Computed values

Compound & Symmetry & System & Theory & Ionisation energy [eV] \\
\hline
Rb2CaBr4 & C2/m & (100) surface, 12.2 Å film & HSE06 & 6.7 \\
(010)-oriented La$_{2}$Se$_{3}$ surface & P2$_{1}$/m, No. 11 & 10.6 Å film & PBEsol & 5.5 \\